First-principles data

ScCr$_3$Se$_4$S$_2$ (P$\bar{1}$) by r2SCAN → net magnetic moment μ 0.90 Bohr magnetons per atom
ScGaBr$_6$ (P312) by r2SCAN+D4 → net magnetic moment μ 0.00 Bohr magnetons per atom
LiLuO2 (R-3m) by r2SCAN → net magnetic moment μ 0.00 Bohr magnetons per atom
Cu$_8$Zn$_9$NiS$_{18}$ (P31m) by r2SCAN (remark: the magnetic order is undecided) → net magnetic moment μ 0.02 Bohr magnetons per atom
WOSBr6 (C2) by r2SCAN+rVV10 → net magnetic moment μ 0.00 Bohr magnetons per atom
LiCa$_2$GeN$_3$ (C2/c) by r2SCAN → net magnetic moment μ 0.00 Bohr magnetons per atom
BaPdIn (P2$_1$3) by r2SCAN → net magnetic moment μ 0.00 Bohr magnetons per atom
Ni$_3$Pt$_2$AgGaTe$_2$ (I4mm) by r2SCAN → net magnetic moment μ 0.00 Bohr magnetons per atom
CaCrF$_6$ (R$\bar{3}$) by r2SCAN+U (remark: the magnetic order is undecided) → net magnetic moment μ 0.25 Bohr magnetons per atom
Tl3AgTe2 (P21/c) by r2SCAN+rVV10 → net magnetic moment μ 0.00 Bohr magnetons per atom
NaCdP (P6$_3$/mmc) by r2SCAN+rVV10 → net magnetic moment μ 0.00 Bohr magnetons per atom
Sb(SO$_4$)F (Cc) by r2SCAN → net magnetic moment μ 0.00 Bohr magnetons per atom
NpTc$_3$C (Pm$\bar{3}$m) by r2SCAN → net magnetic moment μ 0.23 Bohr magnetons per atom
Na$_6$HgC$_{48}$ (P$\bar{3}$m1) by r2SCAN → net magnetic moment μ 0.00 Bohr magnetons per atom
Cs$_2$ZrSnTe$_4$ (P2/c) by r2SCAN+rVV10 → net magnetic moment μ 0.00 Bohr magnetons per atom
TlCu$_2$S$_2$ (I4/mmm) by r2SCAN → net magnetic moment μ 0.00 Bohr magnetons per atom